Calculated properties

TASK on r2SCAN geometries gives Si-doped InGaZnO<sub>4</sub> (R3m, 6.25% of Zn sites, 7.7×10²⁰ cm⁻³) (non-SOC calculation, crystal with distinct Ga and Zn layers, ordered array of charge-neutral dopants, local symmetry C<sub>s</sub>, undoped lattice constants from r2SCAN) (remark: not checked against measurements) a Fermi level above the conduction band edge (undoped host with as many electrons in rigid bands) of 1.326 eV and a density of states at the Fermi level (undoped host with as many electrons in rigid bands) of 2.2e+21 per eV per cm³.